Simulation summary

According to DFT-r2SCAN, Li₃Ir₂H₉ (P6₃/mmc) has an E_coh (SOC) of 3.10 eV per atom.
According to DFT-r2SCAN, Hf₂ON₂ (P1) has an E_coh (SOC) of 7.36 eV per atom.
At the DFT-r2SCAN level, Li₂ZnW₂O₈ (P1̄) shows an E_coh (SOC) of 5.56 eV per atom.
At the DFT-r2SCAN level, hafnium pyrophosphate (P1̄) shows an E_coh (SOC) of 6.14 eV per atom.
According to DFT-r2SCAN, RbNa2PtF8 (P2/m) has an E_coh (SOC) of 3.49 eV per atom.
At the DFT-r2SCAN level, Ca₂HfTiO₆ (P2₁/c) shows an E_coh (SOC) of 6.73 eV per atom.
According to DFT-r2SCAN, Y₂HfSi₂ (P4/mbm) has an E_coh (SOC) of 5.42 eV per atom.
According to DFT-r2SCAN, Ca₄Al₆WO₁₆ (I4̄3m) has an E_coh (SOC) of 6.24 eV per atom.
According to DFT-r2SCAN, LiHfNiAl (F4̄3m) has an E_coh (SOC) of 4.44 eV per atom.
At the DFT-r2SCAN level, Hf₃O₃N₂ (Cm) shows an E_coh (SOC) of 7.45 eV per atom.
According to DFT-r2SCAN, Na₃OsN₂ (P2₁/c) has an E_coh (SOC) of 3.59 eV per atom.
At the r2SCAN+rVV10 level, K₃IrCl₆ (P2₁/c) shows an E_coh (SOC) of 3.45 eV per atom.
According to r2SCAN+rVV10, KIrCl₄ (C2/c) has an E_coh (SOC) of 3.39 eV per atom.
According to DFT-r2SCAN, Mg₂HfPt (F4̄3m) has an E_coh (SOC) of 4.22 eV per atom.
At the r2SCAN+rVV10 level, MgIrCl6 (C2) shows an E_coh (SOC) of 3.32 eV per atom.
At the DFT-r2SCAN level, La3Ir (Cmcm) shows an E_coh (SOC) of 4.96 eV per atom.
According to DFT-r2SCAN, NiPtCuAl (F-43m) has an E_coh (SOC) of 4.83 eV per atom.
According to DFT-r2SCAN, RbIr₂F₁₁ (Ibam) has an E_coh (SOC) of 3.58 eV per atom.
At the DFT-r2SCAN level, HfFeH3 (Cmcm) shows an E_coh (SOC) of 3.85 eV per atom.
At the DFT-r2SCAN level, RuIrF₆ (P312) shows an E_coh (SOC) of 3.92 eV per atom.
At the DFT-r2SCAN level, nickel hexacyanoplatinate (Fm3̄m) shows an E_coh (SOC) of 5.69 eV per atom.
At the DFT-r2SCAN level, LiMnIrO6 (C2) shows an E_coh (SOC) of 4.42 eV per atom.
According to r2SCAN+rVV10, Rb2HfS4 (Pbca) has an E_coh (SOC) of 4.41 eV per atom.
According to DFT-r2SCAN, Na₃Ca₂TaS₆ (C2/m) has an E_coh (SOC) of 4.41 eV per atom.
According to DFT-r2SCAN, Na₂CrHf₂S₆ (C2/m) has an E_coh (SOC) of 4.80 eV per atom.
According to DFT-r2SCAN, CaPtO₃ (P6₃22) has an E_coh (SOC) of 4.88 eV per atom.
According to DFT-r2SCAN, NaMg₄Os₂H₁₃ (P6₃/mmc) has an E_coh (SOC) of 3.08 eV per atom.
At the DFT-r2SCAN level, NaPtF₅ (C2/c) shows an E_coh (SOC) of 3.50 eV per atom.
At the DFT-r2SCAN level, KLiHfF6 (P-31c) shows an E_coh (SOC) of 5.20 eV per atom.
At the DFT-r2SCAN level, AlTa3(PO4)6 (R3) shows an E_coh (SOC) of 6.11 eV per atom.
At the DFT-r2SCAN level, lanthanum tantalate (I4₁/a) shows an E_coh (SOC) of 7.29 eV per atom.
According to DFT-r2SCAN, K2Pt (Fm-3m) has an E_coh (SOC) of 2.24 eV per atom.